First-principles data

| crystal | space group | method | polycrystalline transverse sound velocity [km/s] | elastic Debye temperature θ<sub>D</sub> [K] |
|---|---|---|---|---|
| GaAl<sub>2</sub>Co<sub>2</sub>Ir | I4/mmm | SevenNet-l3i5 (machine-learned potential) | 2.593 | 373.9 |
| HgZnSeS | Cc | Stillinger-Weber (force field) | 2.039 | 236.2 |
| TiHfTe<sub>4</sub> | Imm2 | DFT-PBEsol | 1.912 | 207.5 |
| AuPt<sub>4</sub>Ba | P-6m2 | PET-OMat-S (machine-learned potential) | 1.972 | 240.7 |
| Al<sub>6</sub>FeMn<sub>3</sub> | Amm2 | PET-OMat-S (machine-learned potential) | 3.244 | 459.0 |
| Ta5Nb3AlGaGe2 | P1 | PET-MAD-S 1.6 (machine-learned potential) | 2.881 | 372.2 |
| GaAlS<sub>3</sub> | Cc | PET-OMat-S+D3(BJ) (machine-learned potential) | 3.030 | 360.8 |
| HfZrTi2Ge2Si6 | C2 | PET-MAD-S 1.6 (machine-learned potential) | 3.765 | 495.6 |
| Al<sub>2</sub>GaInSb<sub>4</sub> | I-4 | DFT-HSE06 | 2.494 | 263.8 |
| Hf<sub>3</sub>Mg<sub>2</sub>GeO<sub>10</sub> | Cm | MACE-MPA-0 (machine-learned potential) | 3.062 | 433.2 |
| CuPd | R-3m | PET-OMAD-S (machine-learned potential) | 2.417 | 342.5 |
| Ni<sub>2</sub>W<sub>3</sub>Ta | Fmm2 | MACE-MPA-0 (machine-learned potential) | 2.139 | 294.8 |
| Pt3Au6Zn2Hg | Cmm2 | PET-OMat-S (machine-learned potential) | 1.129 | 148.4 |
| Rh4As4SO3 | Cm | DFT-PBEsol | 2.911 | 399.8 |
| B2NP | I-42d | DFT-PBEsol | 8.311 | 1331 |
| ZrAgYS<sub>4</sub> | Imma | DFT-PBEsol | 2.357 | 278.5 |
| ZnAgSr<sub>2</sub> | Amm2 | DFT-PBEsol | 1.666 | 177.9 |
| CdCaH<sub>2</sub>O<sub>2</sub>F<sub>2</sub> | Pm | DFT (LDA) | 2.516 | 379.9 |
| Al<sub>2</sub>GaAs<sub>2</sub>P | I-4m2 | DFT-PBEsol | 3.343 | 395.2 |
| InGaF<sub>4</sub> | C2/c | DFT-PBEsol | 2.033 | 277.7 |
| Ag<sub>2</sub>Na<sub>4</sub>Rb<sub>2</sub>SO<sub>3</sub> | Pm | DFT-PBEsol | 1.891 | 227.0 |
| Cd<sub>3</sub>Mg<sub>2</sub>SeS<sub>4</sub> | Cm | PET-OMat-S (machine-learned potential) | 2.132 | 242.0 |
| Bi<sub>2</sub>CsF<sub>7</sub> | Cmmm | DFT-PBEsol | 1.711 | 212.6 |
| ZnRbKSe<sub>2</sub> | Ima2 | MACE-MPA-0+D3(BJ) (machine-learned potential) | 1.444 | 155.7 |
| RbSnInF6 | P1 | DFT-PBEsol | 1.424 | 179.1 |
| Ni<sub>8</sub>PtPd | P4/m | PET-OMat-S (machine-learned potential) | 2.687 | 393.7 |
| SrO<sub>3</sub> | Aea2 | DFT-PBEsol | 2.136 | 296.7 |
| GaAl2SbAs2 | Imm2 | DFT-PBEsol | 2.868 | 325.7 |
| HfCaK<sub>2</sub>S<sub>4</sub> | P2/m | optB86b-vdW | 2.917 | 333.0 |
| Sn<sub>3</sub>La<sub>4</sub>Ge | Cm | SevenNet-l3i5 (machine-learned potential) | 1.669 | 177.4 |
| Sc<sub>3</sub>Na<sub>2</sub>RbTe<sub>6</sub> | Cm | HSE12 | 1.913 | 201.6 |
| Sn<sub>2</sub>Pb<sub>2</sub>In<sub>4</sub>Rb<sub>3</sub>K | I4mm | MACE-MPA-0 (machine-learned potential) | 1.184 | 117.1 |